Calculated properties

PBEsol+SOC run on Mn2SbBi in R-3m, on the lattice of Sc2SbBi finished: net spin moment = 2.0 μ_B/atom
PBEsol run on Nb2Ta3C5 in Immm finished: bulk modulus B = 336 GPa